Within HSE06 hybrid DFT, Ag<sub>2</sub>FeSnS<sub>4</sub> [Fmm2, No. 42] is found to have a calculated electronic band gap of 1.7 eV. Within HSE06 hybrid DFT, HfTiAg [P4/nmm, No. 129] is found to have a calculated electronic band gap of 0.0 eV. Within HSE06 hybrid DFT, Al7P2As5 [R3m] (on the lattice of Ga7P2As5) is found to have a calculated electronic band gap of 2.1 eV. YAlP2 [P3m1] was studied in vdW-DF2, where its calculated electronic band gap equals 1.4 eV. Zr<sub>2</sub>AlSi<sub>2</sub> [Immm, No. 71] was studied in r2SCAN meta-GGA, where its calculated electronic band gap equals 0.0 eV. MgGa<sub>2</sub>O<sub>4</sub> [Cmcm, No. 63] (same cell size and shape as MgAl<sub>2</sub>O<sub>4</sub>) was studied in optB88-vdW, where its calculated electronic band gap equals 4.1 eV. Within HSE06 hybrid DFT, Y<sub>2</sub>In<sub>2</sub>GaN<sub>5</sub> [R-3m, No. 166] is found to have a calculated electronic band gap of 2.3 eV. Within DFT (PBEsol), L12 NbRh<sub>3</sub> (-1.5% equibiaxial strain in (110)) is found to have a calculated electronic band gap of 0.0 eV. Within HSEsol+SOC, In<sub>4</sub>N<sub>3</sub>Sb [P3m1, No. 156] (same cell size and shape as In<sub>4</sub>N<sub>3</sub>As) is found to have a calculated electronic band gap of 0.0 eV. BaCaZnSe<sub>3</sub> [Cmcm, No. 63] was studied in DSH, where its calculated electronic band gap equals 3.4 eV. Within r2SCAN meta-GGA, TiNb<sub>2</sub>Al<sub>9</sub> [Fmmm, No. 69] is found to have a calculated electronic band gap of 0.0 eV. SrCaRu<sub>2</sub>Ge<sub>2</sub> [P4mm, No. 99] was studied in HSE06 hybrid DFT, where its calculated electronic band gap equals 0.0 eV. InAl2GaP2Bi2 [Amm2] was studied in HSE06 hybrid DFT, where its calculated electronic band gap equals 0.0 eV. Within HSE03, TiNbCN [I-4m2, No. 119] is found to have a calculated electronic band gap of 0.0 eV. TiMoCN [P-3m1] was studied in r2SCAN meta-GGA, where its calculated electronic band gap equals 0.0 eV. Ga<sub>5</sub>N<sub>3</sub>Sb<sub>2</sub> [R3m, No. 160] was studied in HSE06 hybrid DFT, where its calculated electronic band gap equals 0.0 eV. Within r2SCAN+SOC, Ta2Ge [I4/mmm] is found to have a calculated electronic band gap of 0.0 eV. As measured, Ta2Ge (phase not stated) has a band gap of 0 eV (a metal, no gap). NaAgCdGeO<sub>4</sub> [I-4, No. 82] was studied in evGW0@PBEsol, where its calculated electronic band gap equals 2.2 eV. Zn<sub>3</sub>Cd<sub>2</sub>HgTe<sub>6</sub> [P3m1, No. 156] was studied in HSE06 hybrid DFT, where its calculated electronic band gap equals 1.2 eV. Within r2SCAN meta-GGA, AlBAs<sub>2</sub> [P-4m2, No. 115] (-0.75% equibiaxial strain in (001)) is found to have a calculated electronic band gap of 0.8 eV. Cd3Mg2STe4 [Imm2] was studied in HSE06 hybrid DFT, where its calculated electronic band gap equals 2.0 eV. Within PBEsol+DMFT, SrCu<sub>2</sub>F<sub>6</sub> [P-31m, No. 162] (same cell size and shape as SrNi<sub>2</sub>F<sub>6</sub>) is found to have a calculated electronic band gap of 6.6 eV. BaCaMgAu2 [I-4m2] was studied in HSE12s, where its calculated electronic band gap equals 0.0 eV. Within HSE06 hybrid DFT, cadmoselite (CdSe) is found to have a calculated electronic band gap of 1.6 eV. Measurements on it find a band gap of 1.7 eV (bulk). Within HSEsol, Ir<sub>4</sub>PdPt<sub>3</sub> [I4/mmm, No. 139] is found to have a calculated electronic band gap of 0.0 eV. Within HSE06 hybrid DFT, LaYCu<sub>2</sub>In<sub>6</sub> [Amm2, No. 38] is found to have a calculated electronic band gap of 0.0 eV. HgZn<sub>4</sub>Te<sub>5</sub> [R3m, No. 160] (pressure: 0.5 GPa) was studied in TM, where its calculated electronic band gap equals 0.7 eV. SrZnSO<sub>5</sub> [C2/c, No. 15] was studied in DFT (PBEsol), where its calculated electronic band gap equals 1.6 eV. Nb4ZnC2S [P-6m2] was studied in DFT (PBEsol), where its calculated electronic band gap equals 0.0 eV. SiS<sub>2</sub> [Cc, No. 9] was studied in optB88-vdW, where its calculated electronic band gap equals 2.5 eV. SrC<sub>2</sub> [C2/c, No. 15] (same cell size and shape as BaC<sub>2</sub>) was studied in HSE06 hybrid DFT, where its calculated electronic band gap equals 4.0 eV. SiSn [R-3m, No. 166] (-0.5% [0001] uniaxial strain) was studied in HSE06 hybrid DFT, where its calculated electronic band gap equals 0.0 eV.